compound & system & theory & remark & passivation reaction energy (negative if exothermic) exchanging atoms with F2 molecules and O2 molecules (Fermi level at mid-gap of monolayer MoS2) [eV] \\
\hline
O dangling bond (backed by two Hf) with F in place of the O near the interface of amorphous HfO2 on monolayer MoS2 & within non-crystalline HfO2, 1.4 Å from interface no. 2 & r²SCAN+rVV10 & one site in one model; not checked against measurements & -2.69 \\